Simulation summary

With LDA, we obtain for the (010) surface of FeNiB2 in Pmc21 (3.9 Å film) (remark: doubtful) a surface energy σ of 3.35 J m-2.